ilmenite-type CuO3V (space group R-3); derived from the RPA on formation and cohesion (on r2SCAN's orbitals); random-phase approximation (RPA) formation energy E_f normalized per O atom: -3.02 eV
ilmenite-type NaNbO3 (space group R-3); derived from the RPA on formation and cohesion (on r2SCAN's orbitals); random-phase approximation (RPA) formation energy E_f normalized per O atom: -4.43 eV
AlB2InO6 (space group R-3); derived from the RPA on formation and cohesion (on r2SCAN's orbitals); random-phase approximation (RPA) formation energy E_f normalized per O atom: -4.47 eV
Nb5O9Sr2 (space group P4/mmm); derived from the RPA on formation and cohesion (on r2SCAN's orbitals); random-phase approximation (RPA) formation energy E_f normalized per O atom: -4.84 eV